Calculated properties

When orthorhombic CuAgF2 (Pmma) is calculated with PBEsol, the average DOS within approximately ±0.2 eV of the Fermi level is 0.739 states/eV per atom.
We ran GFN1-xTB (tight binding) on GeCSn6 (Cmm2) (remark: without LO-TO splitting) and found that its highest optical phonon frequency at Γ is 489 cm^-1.
When rhombohedral As8Te3 (R-3m) is calculated with rev-vdW-DF2, the calculated energy gap is 0.00 eV.
When orthorhombic Ti3Co5Al4 (Pmm2) (+4.5% (010) biaxial strain) is calculated with LDA, the net magnetic moment μ is 0.00 μ_B/atom.
We ran PBEsol on Pd9CuSn2 (P4/mmm) (-2% uniaxial strain along [110]) and found that its average DOS within approximately ±0.4 eV of the Fermi level is 0.792 states/eV per atom, its strain energy is 2.779 meV atom⁻¹ and its tension-positive uniaxial stress is -3.111 GPa.
We ran PBEsol+DMFT on TaCoTe2 (P21/c) (at 6 GPa) and found that its largest paramagnetic-state d-shell local moment at long times is 0.210 Bohr magnetons, its largest instantaneous d-electron local moment is 1.401 Bohr magnetons and its effective mass enhancement is 1.241.
We ran LDA on orthorhombic La3Rh2InGa2 (Amm2) and found that its average DOS within approximately ±0.2 eV of the Fermi level is 0.824 states/eV per atom.
We ran PBEsol on trigonal In2Al4As5Sb (P3m1) and found that its G_VRH is 31.77 GPa, its isotropic Young's modulus in the Voigt–Reuss–Hill (VRH) scheme is 81.57 GPa, its C11 is 108.5 GPa, its C12 is 44.39 GPa and its C13 is 32.71 GPa.
When zircon gadolinium vanadate is calculated with HSE06+BSE (remark: doubtful), the lowest direct exciton binding energy is 1.351 eV and the refractive index n at 589 nm with electron-hole interaction is 2.149.
When hexagonal Au5Li (P-62m) is calculated with PBEsol, the calculated energy gap is 0.00 eV.
We ran PBEsol on InYO2 (Pmmm) and found that its average DOS within approximately ±0.4 eV of the Fermi level is 0.171 states/eV per atom.
We ran SOGGA on rhombohedral HgS (mercuric sulfide) (R3m) and found that its G_VRH is 15.52 GPa, its isotropic Young's modulus in the Voigt–Reuss–Hill (VRH) scheme is 42.96 GPa, its C11 is 84.83 GPa, its C12 is 54.60 GPa, its C13 is 45.92 GPa and its C33 is 94.24 GPa.